Computed values

When the mean spectrum of 8 random O atoms in amorphous InGaZnO4 of low density (5.53 g/cm³) (defect-free, quenched sample 6, 1 eV broadening, energy scale calibrated to ZnO's measured peak) is calculated with r2SCAN with half a core hole (remark: such values missed their lab check; a learned potential made the glass), the onset of the O K-edge absorption (where the cross-section reaches 0.25 Mb) is 532.14 eV, the centroid of the O K-edge absorption (over 528 to 548 eV) is 538.99 eV and the peak energy of the O K-edge absorption (the only peak) is 537.3 eV.